First-principles data

polar orthorhombic HfO<sub>2</sub> (Pca2<sub>1</sub>, no. 29), Si<sub>Hf</sub>-Vac<sub>O</sub> complex, charge -1, spin 1/2, on the O site with 3 Hf at a mean 2.10 Å, about C1 symmetry, nucleus: O with 3 Hf at 2.02 to 2.09 Å, 3.05 Å from the atom with the most spin | HSE (remark: the electron may be partly the host's own) | ¹⁷O hyperfine coupling (A<sub>xx</sub> + A<sub>yy</sub> + A<sub>zz</sub>)/3: -13.2 MHz | anisotropic ¹⁷O hyperfine coupling constant b (A∥ = a + 2b): -1.48 MHz | net spin within the atom's Voronoi cell: 0.024 electrons | PAW-sphere s spin population of the atom: 0.001 electrons | local p-channel spin population (PAW-sphere projection): 0.006 electrons
α-Al<sub>2</sub>O<sub>3</sub>, Mg<sub>Al</sub>-N<sub>O</sub> complex, charge -1, spin 1/2, about C1 symmetry, nucleus: O with 4 Al at 1.85 to 1.97 Å, 2.66 Å from the atom with the most spin | r²SCAN on HSE06 geometries (remark: in a test radical the isotropic part was over 25% off the all-electron value) | ¹⁷O hyperfine coupling (A<sub>xx</sub> + A<sub>yy</sub> + A<sub>zz</sub>)/3: -13.2 MHz | anisotropic ¹⁷O hyperfine coupling constant b (A∥ = a + 2b): -5.17 MHz